{"compound": "AgCuSb", "space_group": "P4/nmm", "system": "(001) surface, 12.6 Å film", "method": "LDA", "remark": "doubtful: it includes the strain energy of another functional's geometry", "specific surface energy [J m⁻²]": 0.66}
{"compound": "LaRhNiSnSb", "space_group": "P4/nmm", "method": "SevenNet-l3i5 (machine-learned potential)", "remark": "without LO-TO splitting", "highest phonon wavenumber at q = 0 (without LO–TO splitting) [1/cm]": 210}
{"compound": "Mn2FeGa", "space_group": "Fm-3m", "system": "neutral Ga vacancy, 32-atom cell, from the pure elements", "method": "mBEEF", "remark": "doubtful: it includes the strain energy of another functional's geometry", "formation enthalpy [eV]": 2.76}
{"compound": "Sn5S8Se2", "space_group": "C2/m", "system": "sheet, 2 layers", "method": "HSE12+SOC", "calculated minimum direct energy gap [eV]": 2.032}
{"compound": "stannite-type Cu2ZnSnSe4", "system": "rhenium replacing tin, 1 of 5 replaced", "method": "GGA-PBEsol", "substitutional energy [eV]": 2.63}
{"compound": "CaCuAs(110) surface", "space_group": "#109", "system": "film 5.8 angstroms in thickness", "method": "GGA-PBEsol", "CBM depth below vacuum [eV]": 3.40}
{"compound": "Co3Cu", "space_group": "#187", "method": "WC", "electronic DOS in a window of about ±0.4 eV centered on the Fermi energy [states/eV per atom]": 0.982, "spin polarization near the Fermi level [%]": -54.80, "highest spin moment of any atom [μB]": 1.655}
{"compound": "ordered InAs0.2Sb0.8", "space_group": "#8", "method": "MACE-MPA-0+D3(BJ) (machine-learned potential)", "cell volume per atom [Å³/atom]": 33.5}
{"compound": "ordered GaTe0.5S0.5", "space_group": "#8", "system": "neutral Ga-on-S antisite (Ga_S) (site 3 of 3), 36-atom supercell, referenced to the pure elements", "method": "rVV10", "formation enthalpy [eV]": 2.48}
{"compound": "Fe5Co7Pt2", "space_group": "#12", "system": "neutral Pt monovacancy (V_Pt), 28-atom supercell, referenced to the pure elements", "method": "r²SCAN", "formation enthalpy [eV]": 2.19}
{"compound": "TiMo3S5Se3", "space_group": "#156", "system": "Te dopant on a Se site (Te_Se) (site 3 of 3), 1-in-9 replacement", "method": "PET-OMAD-S (machine-learned potential)", "remark": "doubtful: it includes the strain energy of another functional's geometry", "substitutional energy [eV]": 0.81}
{"compound": "CsRbCaCl4", "system": "(100) thin film, around 8 angstroms thick, outermost calcium swapped out for cadmium", "method": "HSE06", "calculated Eg [eV]": 4.37}
{"compound": "BaGdO2", "space_group": "#12", "method": "GGA-PBEsol", "calculated Eg [eV]": 0.00}
{"compound": "Ba2Pd3In", "space_group": "#166", "method": "r2SCAN+SOC", "electronic DOS in a window of about ±0.4 eV centered on the Fermi energy [states/eV per atom]": 0.573}
{"compound": "BeGeP2", "space_group": "#43", "method": "LDA", "cell volume per atom [Å³/atom]": 17.0}
{"compound": "Zr5Si2As", "space_group": "Fmmm", "method": "TASK", "electronic DOS in a window of about ±0.4 eV centered on the Fermi energy [states/eV per atom]": 0.720}